Computed values

Q: What does r2SCAN+D4 give for a (11-20)-oriented CdZn2S3 surface (R3m) (5.8 Å thick)?
A: The electron affinity (EA) is 3.54 eV.

Q: What does r2SCAN+D3(BJ) give for the (001) surface of RbSiH3 (P21/m) (13.2 Å film)?
A: The electron affinity (EA) is 2.06 eV.

Task: estimate the HSEsol result for a (0001)-oriented magnesium orthovanadate surface (R-3m) (13.7 Å thick).
Answer: electron affinity (EA) 5.11 eV

Task: estimate the HSE06+D3(BJ) result for a two-dimensional structure of HfSTe (P3m1) (3-layer).
Answer: electron affinity (EA) 4.55 eV

Task: estimate the SG4 result for a (11-20)-oriented Li2YO6I surface (R-3) (5.1 Å thick).
Answer: electron affinity (EA) 4.57 eV

Q: What does PBEsol give for a (10-10)-oriented Ga3N2P surface (P31m) (5.1 Å thick)?
A: The electron affinity (EA) is 4.57 eV.

Q: What does HSE06 give for a (1 0 0)-oriented Al3AsSb2 surface (I-4m2) (10.6 Å thick)?
A: The electron affinity (EA) is 4.25 eV.

Q: What does r2SCAN+rVV10 give for a two-dimensional structure of In7GaSe5S3 (Pm) (2-layer) (remark: doubtful)?
A: The electron affinity (EA) is 4.34 eV.